Simulation summary

Calculations on tetragonal Hf2NbSb (space group P4/mmm, #123) with DFT-r2SCAN yield a density of states within about 0.2 eV of the Fermi level of 0.577 states/eV per atom and a mean Fermi velocity of 4.538 10⁵ m/s.
With MS-B86bl, we obtain for cubic ScZrRuIr (space group F-43m, #216) a density of states within about 0.2 eV of the Fermi level of 0.248 states/eV per atom.
With DFT (LDA), we obtain for tetragonal RuCd2 (space group P4/mmm, #123) (remark: doubtful) a density of states within about 0.2 eV of the Fermi level of 0.895 states/eV per atom and a mean Fermi velocity of 3.546 10⁵ m/s.
With HSE03+SOC, we obtain for HfZr3CN2 (space group Imm2) (on the lattice of HfNb3CN2) a density of states within about 0.2 eV of the Fermi level of 0.531 states/eV per atom.
Calculations on orthorhombic CaLaSi2 (space group Pmc2_1, #26) with DFT-HSE06 (remark: doubtful: the k-mesh, or the interpolation on it, may be too coarse) yield a density of states within about 0.2 eV of the Fermi level of 0.534 states/eV per atom.
Calculations on tetragonal ScMn2Si2 (space group I4/mmm, #139) with TM yield a density of states within about 0.2 eV of the Fermi level of 0.572 states/eV per atom, a spin polarisation near the Fermi level of -0.58 % and a largest spin moment on one atom of 1.938 μB.
With AM05, we obtain for CrSn4 (space group Im-3m) a density of states within about 0.2 eV of the Fermi level of 0.638 states/eV per atom, a spin polarisation near the Fermi level of 32.50 % and a largest spin moment on one atom of 2.484 μB.
Calculations on CaRuPb2O6 (space group R-3) with HISS yield a density of states within about 0.2 eV of the Fermi level of 0.220 states/eV per atom, a spin polarisation near the Fermi level of 99.96 % and a largest spin moment on one atom of 1.738 μB.
With SCAN+rVV10, we obtain for monoclinic HfTeSe (space group C2/m, #12) (pressure: 2 GPa) a density of states within about 0.2 eV of the Fermi level of 0.102 states/eV per atom.
With DFT-HSE06, we obtain for tetragonal YNi2B2C (space group I4/mmm, #139) a density of states within about 0.2 eV of the Fermi level of 0.380 states/eV per atom.
Calculations on tetragonal RhCu2In (space group P4/mmm, #123) with DFT-HSE06 yield a density of states within about 0.2 eV of the Fermi level of 0.188 states/eV per atom and a mean Fermi velocity of 7.898 10⁵ m/s.
Calculations on trigonal CoCuW2P4 (space group P-3m1, #164) with r²SCAN+rVV10 yield a density of states within about 0.2 eV of the Fermi level of 0.411 states/eV per atom.
With HSE12s+SOC, we obtain for CaTiGa (space group P4/nmm) (on the lattice of CaScGa) a density of states within about 0.2 eV of the Fermi level of 0.395 states/eV per atom.
Calculations on tetragonal Sr2Ir2InSi (space group P4mm, #99) with WC yield a density of states within about 0.2 eV of the Fermi level of 0.491 states/eV per atom.
With DFT-PBEsol, we obtain for Ti3LiAl2 (space group Cmmm) a density of states within about 0.2 eV of the Fermi level of 1.066 states/eV per atom, a shear modulus (Hill average) of 41.44 GPa, a Young's modulus (Hill average) of 108.8 GPa, a Drude plasma energy (mean over directions) of 3.856 eV, a resistivity times mean free path, ρλ (mean over directions) of 10.72 10⁻¹⁶ Ω m² and a Poisson's ratio (Hill average) of 0.313.
Calculations on Hf2CuH2 (space group I4/mmm) (on the lattice of Hf2PdH2) with DFT-PBEsol yield a density of states within about 0.2 eV of the Fermi level of 0.591 states/eV per atom, a Drude plasma energy (mean over directions) of 4.272 eV, a Drude plasma energy (in the basal plane) of 4.373 eV, a Drude plasma energy (along c) of 4.063 eV, a resistivity times mean free path, ρλ (mean over directions) of 10.79 10⁻¹⁶ Ω m² and a resistivity times mean free path, ρλ (in the basal plane) of 10.04 10⁻¹⁶ Ω m².
Calculations on Hf2IrAg (space group P4/mmm) with HISS+SOC yield a density of states within about 0.2 eV of the Fermi level of 0.394 states/eV per atom and a mean Fermi velocity of 3.546 10⁵ m/s.
Calculations on rhombohedral Rh2PtCuAl4 (space group R-3m, #166) with DFT-r2SCAN yield a density of states within about 0.2 eV of the Fermi level of 0.253 states/eV per atom.
Calculations on trigonal Au2ZnGa2 (space group P-3m1, #164) with DFT-HSE06 yield a density of states within about 0.2 eV of the Fermi level of 0.139 states/eV per atom, a shear modulus (Hill average) of 37.62 GPa, a Young's modulus (Hill average) of 100.2 GPa, an elastic constant C11 of 133.9 GPa, an elastic constant C12 of 67.26 GPa and an elastic constant C13 of 76.56 GPa.
Calculations on tetragonal SrYZn (space group I4/mmm, #139) with BEEF-vdW yield a density of states within about 0.2 eV of the Fermi level of 1.599 states/eV per atom.
Calculations on rhombohedral SrNi3 (space group R-3m, #166) with DFT-PBEsol yield a density of states within about 0.2 eV of the Fermi level of 0.986 states/eV per atom, a mean Fermi velocity of 2.717 10⁵ m/s, a shear modulus (Hill average) of 39.57 GPa, a Young's modulus (Hill average) of 102.6 GPa, an elastic constant C11 of 221.2 GPa and an elastic constant C12 of 70.37 GPa.
With r²SCAN+SOC, we obtain for orthorhombic Ba2CuNiGe6 (space group Amm2, #38) (pressure: 8 GPa) a density of states within about 0.2 eV of the Fermi level of 0.298 states/eV per atom.
With DFT (LDA), we obtain for cubic TaRu2Cu (space group Fm-3m, #225) (lattice parameters set to TaRu2Al values) a density of states within about 0.2 eV of the Fermi level of 1.248 states/eV per atom and a mean Fermi velocity of 3.035 10⁵ m/s.
Calculations on tetragonal WMoPt2 (space group P4/mmm, #123) (lattice parameters set to WMoRh2 values) with DFT-HSE06 yield a density of states within about 0.2 eV of the Fermi level of 0.668 states/eV per atom and a mean Fermi velocity of 4.765 10⁵ m/s.
Calculations on monoclinic HfTiSe2Te2 (space group P2/m, #10) with r²SCAN+D3(BJ) yield a density of states within about 0.2 eV of the Fermi level of 0.223 states/eV per atom, a shear modulus (Hill average) of 20.67 GPa, a Young's modulus (Hill average) of 50.46 GPa and a Poisson's ratio (Hill average) of 0.221.
With HISS+SOC, we obtain for monoclinic Zr2P2O (space group C2/m, #12) (under biaxial strain of -3% in the (100) plane) a density of states within about 0.2 eV of the Fermi level of 0.088 states/eV per atom, an energy relative to the unstrained cell of 26.80 meV/atom and a mean in-plane stress, positive in tension of -7.966 GPa.
Calculations on hexagonal Mo4AlSiN2 (space group P-6m2, #187) (lattice parameters set to Ti4AlSiN2 values) with r²SCAN+rVV10 yield a density of states within about 0.2 eV of the Fermi level of 0.937 states/eV per atom.
With BEEF-vdW, we obtain for trigonal Al2B (space group P-3m1, #164) (lattice parameters set to Al2C values) a density of states within about 0.2 eV of the Fermi level of 0.359 states/eV per atom and a mean Fermi velocity of 8.854 10⁵ m/s.
Calculations on Hf2Zr2O (space group P4/mmm) with DFT-HSE06 yield a density of states within about 0.2 eV of the Fermi level of 0.554 states/eV per atom, a shear modulus (Hill average) of 83.91 GPa, a Young's modulus (Hill average) of 209.0 GPa, an elastic constant C11 of 219.9 GPa, an elastic constant C12 of 86.85 GPa and an elastic constant C13 of 100.5 GPa.
With r²SCAN+SOC, we obtain for orthorhombic Ag5Li (space group Pmmm, #47) a density of states within about 0.2 eV of the Fermi level of 0.258 states/eV per atom.
Calculations on TiCo3B (space group Pm-3m) (on the lattice of ZrCo3B) with DFT (LDA) yield a density of states within about 0.2 eV of the Fermi level of 0.338 states/eV per atom and a largest spin moment on one atom of 0.000 μB.
With LDA+SOC, we obtain for tetragonal Ta2TiMo3 (space group P4/mmm, #123) a density of states within about 0.2 eV of the Fermi level of 1.099 states/eV per atom.